As vacancy in the interfacial region of pseudomorphic In0.5Ga0.5P on GaAs(001), GaAs side of interface 1, depth 7.7 Å, 4 Ga first neighbours
functional: HSE06
remark: one site in one model; this method missed its lab check; includes rebonding
ΔQ (+1/-1): 14.2 amu^½ Å